First-principles data

PBEsol+SOC predicts that the (010) surface of Co5V (Cmmm, #65) (t_film = 10.5 Å) (remark: doubtful) has a work function Φ of 4.62 eV.
r2SCAN+SOC predicts that the (10-10) surface of Al3Nb2Zn (P6_3/mmc, #194) (t_film = 8.9 Å) has a work function Φ of 4.22 eV.